We ran LAK on r²SCAN geometries on a Zn atom (neighbours O at 2.00, 2.12, 2.14 and 2.15 Å; H at 1.72 Å; nearest metal In at 3.07 Å; 1.72 Å from the defect) at an O vacancy holding two H (charge +2; as one H on metal and a hydroxyl; the missing O was bonded to 2 Ga and 1 Zn; nearest metals Ga at 2.0 Å, Zn at 2.1 Å, Ga at 2.5 Å, Ga at 3.1 Å and In at 3.4 Å) in amorphous-phase InGaZnO₄ (remark: such values missed their lab check; a learned potential made the glass) and found that its QCC C_Q for Zn-67 is 18.0 MHz and its asymmetry parameter of the nuclear quadrupole interaction is 0.67.